* InMoN2 in #187: DFT (r2SCAN) ΔEf -0.2 eV/atom
* BaThPt2 in #59: DFT (r2SCAN) mass density 11.49 g/cc, energy relative to competing phases -3 meV atom⁻¹, cohesive energy (E_coh) 5.94 eV/atom, density of states at the Fermi level 0.67 per eV per atom
* V3GeN in #63, (001) surface plane: learned potential, on a structure that it relaxed and DFT didn't adsorption energy of atomic nitrogen with the structure optimized and evaluated by a machine-learning potential -1.90 eV
* ZnTe, doped with 10^19.95 cm⁻³ As, grown at 1000 °C with anion share 0.22: VASP (PBEsol with hybrid band edges) log10 of the hole concentration in cm⁻³ 19.84, acceptor energy level 0.0495 eV, log10 of the compensating charge density in e/cm³ 19.27, dopant supersaturation 0.183 eV
* ClV⁺ in 3C-SiC with side Sn and back Ge at (+0.83, +2, −2)% strain: our DFT code (PBE, 216 sites) zero-field splitting parameter D 837.1 MHz, C-13 Fermi contact constant AFC at C1 77.0 MHz, dipolar part b of the ¹³C hyperfine tensor at C1 20.2 MHz
* HoPt2Si2 in P4/nmm: DFT (r2SCAN) mass density 11.95 g/cc, energy relative to competing phases -57 meV atom⁻¹, density of states at the Fermi level 0.44 per eV per atom
* Na4Mg3Sb2O10 in #5: DFT (r2SCAN) volume per atom 12 Å3/atom
* Si: silicon with 2 Pd and 1 H added, in charge state −1, structure a02eb1: our DFT code (PBEsol) net change in energy since the start 0.17 eV